DFT results

* Ni2Al3 [P-3m1], 0.2 at.% excess Ni: r2SCAN + dilute-defect thermodynamics (remark: this method missed its lab check on diffusion in compounds; a lower path may exist) Ea = E_f + Em for diffusion along [001] mediated by Al antisite-vacancy pairs at 300 °C, effective value 5.43 eV, Ea = E_f + Em for diffusion along [001] mediated by Ni antisite-vacancy pairs at 300 °C, effective value 5.48 eV, Q2V,eff (∥ c, 300 °C), E_f,2V + Em,2V 4.99 eV, effective diffusion activation energy, interstitial Ni, c direction, 300 °C, including formation and migration contributions 5.21 eV
* HfAl [Cmcm], 0.2 at.% excess Al: PBEsol + dilute-defect thermodynamics (remark: the same calculation in r2SCAN missed its lab check on diffusion in compounds; a lower path may exist) Ea = E_f + Em for diffusion along [001] mediated by Al antisite-vacancy pairs at 300 °C, effective value 3.79 eV, Q2V,eff (∥ c, 300 °C), E_f,2V + Em,2V 5.37 eV
* Al3V [I4/mmm], 0.2 at.% excess V, D022 structure: PBEsol + dilute-defect thermodynamics (remark: the same calculation in r2SCAN missed its lab check on diffusion in compounds; uses lower magnetic states in which it wasn't relaxed) Ea = E_f + Em for diffusion along [001] mediated by Al antisite-vacancy pairs at 300 °C, effective value 9.84 eV
* Al3Zr [I4/mmm], 0.2 at.% excess Zr, D023 structure: PBEsol + dilute-defect thermodynamics (remark: the same calculation in r2SCAN missed its lab check on diffusion in compounds; a lower path may exist) Ea = E_f + Em for diffusion along [001] mediated by Al antisite-vacancy pairs at 300 °C, effective value 10.99 eV, Q2V,eff (∥ c, 300 °C), E_f,2V + Em,2V 6.67 eV, effective diffusion activation energy, interstitial Al, c direction, 300 °C, including formation and migration contributions 4.11 eV, effective diffusion activation energy, interstitial Zr, c direction, 300 °C, including formation and migration contributions 6.69 eV